DFT results

Within DFT-r2SCAN, In2Al4NP5 (Cm) is found to have a shortest distance from In to its first shell of neighbours of 2.233 Å and a longest distance from In to its first shell of neighbours of 2.535 Å.